Computed values

Formula, Case, Theory, Remark, Result
Si-terminated CoSi2(111) with subsurface interstitial H, "most favorable subsurface site in the 2.58–5.16 Å depth range for the most weakly adsorbed atom at a coverage of 10.1 H atoms per nm² (5 per supercell), the rest left on the surface", rev-vdW-DF2, -, "maximum displacement of a substrate atom due to all H atoms in the supercell 0.27 Å; total strain energy of the substrate in the simulation cell, arising from all its H atoms 0.77 eV"
the transition state for diffusion of O into the Ir(111) surface, "the most weakly bound atom of an adsorbed layer of 10.3 O atoms/nm² (6 per cell), with the others left on the surface, between its most stable site on the surface and that up to 2.15 Å deep", rev-vdW-DF2, the saddle leads to a state with a displaced host atom, "maximum displacement of a substrate atom due to all O atoms in the supercell 1.55 Å; total strain energy of the substrate in the simulation cell, arising from all its O atoms 3.75 eV"
atomic F on the Al-terminated θ-CuAl2(001) surface, "F coverage 5.5 atoms/nm² (4 per cell), most weakly bound adatom at its most stable site, the rest staying adsorbed", rev-vdW-DF2, -, "maximum displacement of a substrate atom due to all F atoms in the supercell 0.64 Å; total strain energy of the substrate in the simulation cell, arising from all its F atoms 0.97 eV"
O adsorbed on Si-terminated IrSi(011), "axes b < a < c, 1.3 O atoms/nm², most stable site", rev-vdW-DF2, -, largest atomic displacement in the host lattice 0.25 Å; elastic energy of the host crystal 0.27 eV
atomic O on the Ru/Si-terminated CsCl-type RuSi(110) surface, "most favorable site, 1.4 O atoms nm⁻²", rev-vdW-DF2, -, largest atomic displacement in the host lattice 0.96 Å; elastic energy of the host crystal 1.12 eV
O in-diffusion saddle point at the (10-10)-oriented Ru surface, "1.4 O/nm², most stable surface site ↔ most stable subsurface site within the top 2.15 Å", rev-vdW-DF2, -, largest atomic displacement in the host lattice 0.52 Å; elastic energy of the host crystal 2.24 eV
activated complex for hydrogen diffusion into the silicon-terminated (111) face of NiSi2, "H coverage 2.0 atoms/nm², between the most stable subsurface sites at depths of up to 2.58 Å and 2.58–5.16 Å", rev-vdW-DF2, -, largest atomic displacement in the host lattice 0.12 Å; elastic energy of the host crystal 0.09 eV
N in-diffusion saddle point at the (110)-oriented Mo surface, "N overlayer of areal density 10.7 nm⁻² (6 atoms per cell), most weakly held atom between its optimal sites on the surface and no more than 2.15 Å beneath it, remainder left adsorbed", rev-vdW-DF2, the saddle leads to a state with another adatom moved, "maximum displacement of a substrate atom due to all N atoms in the supercell 1.06 Å; total strain energy of the substrate in the simulation cell, arising from all its N atoms 4.32 eV"
subsurface interstitial O under the Al-terminated γ-TiAl(110) surface, "indices of the four-atom cell, the most weakly bound atom of an adsorbed layer of 4.4 O atoms/nm² (3 per cell), with the others left on the surface, most stable site 2.15 to 5 Å deep", rev-vdW-DF2, -, "maximum displacement of a substrate atom due to all O atoms in the supercell 0.23 Å; total strain energy of the substrate in the simulation cell, arising from all its O atoms 0.79 eV"
subsurface interstitial F under the Cu(111) surface, "2.0 F atoms/nm², most stable site up to 2.15 Å deep", rev-vdW-DF2, -, largest atomic displacement in the host lattice 1.09 Å; elastic energy of the host crystal 1.49 eV
H in-diffusion saddle point at the (111)-oriented Rh surface, "H coverage 1.8 atoms/nm², between the most stable subsurface sites at depths of up to 2.15 Å and 2.15–4.3 Å", rev-vdW-DF2, -, largest atomic displacement in the host lattice 0.11 Å; elastic energy of the host crystal 0.29 eV
interstitial fluorine just below the silicon-terminated (111) surface of C54-phase TiSi2, "axes a < b < c, the most weakly bound atom of an adsorbed layer of 10.3 F atoms/nm² (7 per cell), with the others left on the surface, most stable site up to 2.15 Å deep", rev-vdW-DF2, "the clean surface is partly reconstructed; the layer reconstructs the surface, and other reconstructions may be lower", "maximum displacement of a substrate atom due to all F atoms in the supercell 2.16 Å; total strain energy of the substrate in the simulation cell, arising from all its F atoms 4.43 eV"
H in-diffusion saddle point at the (111)-oriented Pt surface, "2.1 H/nm², most stable surface site ↔ most stable subsurface site within the top 2.15 Å", rev-vdW-DF2, -, largest atomic displacement in the host lattice 0.25 Å; elastic energy of the host crystal 0.19 eV
subsurface H_i beneath Ni/Si-terminated NiSi(111), "axes b < a < c, 1.3 H atoms/nm², most stable site up to 2.15 Å deep", rev-vdW-DF2, -, largest atomic displacement in the host lattice 0.28 Å; elastic energy of the host crystal 0.20 eV
atomic nitrogen incorporated interstitially just below the (110)-oriented W surface, "1.8 N/nm², most stable site at a depth of 2.15–4.3 Å", rev-vdW-DF2, -, largest atomic displacement in the host lattice 0.48 Å; elastic energy of the host crystal 1.73 eV
transition state for diffusion of O into the Si-terminated tetragonal MoSi2(112) surface, "O overlayer of areal density 4.8 nm⁻² (4 atoms per cell), most weakly held atom between its optimal sites on the surface and no more than 2.15 Å beneath it, remainder left adsorbed", rev-vdW-DF2, -, "maximum displacement of a substrate atom due to all O atoms in the supercell 1.27 Å; total strain energy of the substrate in the simulation cell, arising from all its O atoms 3.26 eV"